Calculated properties

Formula  Symmetry  Method  Result
Ba1 Cu1 F1 O4 P1  No. 19  HSE  magnitude of the largest Cu magnetic moment within atomic spheres 0.79 Bohr magnetons
Cl8 Ga2 V1  No. 15  r2SCAN+U+rVV10  Curie–Weiss temperature -7.0 K
Ca5AgCl12  C2/m  r2SCAN+rVV10  Vzz(Ag) -12.8 ×10²¹ V/m²; η of the EFG at Ag 0.16
Al5 Ba6 N1  No. 167  r²SCAN  K0 28 GPa
Ag1 Cr1 Se2  No. 166  r²SCAN  average volume of silver atoms by Bader partitioning 27.4 Å³; average volume of chromium atoms by Bader partitioning 10.6 Å³; average volume of selenium atoms by Bader partitioning 26.6 Å³
Fe2 La1 O6 Zn1  No. 6  HSE  calculated VBM–CBM gap 0.91 eV
F1 Rh1 S1  No. 156  r2SCAN+rVV10  electron effective mass m* 1.60 m0
Mg6MnN5  P63/mcm  r²SCAN  Curie–Weiss temperature -26 K
Se8 Ta4 Ti1  No. 194  r²SCAN  distance between the nearest tantalum and selenium atoms 2.57 Å; distance between the nearest titanium and selenium atoms 2.59 Å
F1 Rb1 S1 Tl2  No. 11  r2SCAN+rVV10  electron effective mass m* 0.53 m0
As2 K2 S6 Zr1  No. 147  r2SCAN+rVV10  cell volume per atom 25.4 Å3/atom
Ag2 Ga1 Mg1 Zn1  No. 156  r²SCAN  unscreened plasma energy of the conduction electrons 6.65 eV; minimum unscreened plasma energy over polarizations 6.55 eV; lowest bulk plasmon energy 10.10 eV; localised surface plasmon Q factor (−ε1/ε2) for 633 nm light 0.02; αs (opaque sample) 35 %; light transmittance τv of a 10 nm layer 16 %